{"formula": "β-Nb2C", "case": "Mg-for-Nb substitution, 1 out of 18", "xc": "HSE", "mean density of states in a window of roughly ±0.4 eV centred on EF [states/eV per atom]": 0.367}
{"formula": "VTe2H", "sg": "R3m, rhombohedral", "case": "isolated sheet, 2L", "xc": "rVV10", "electron affinity [eV]": 4.28}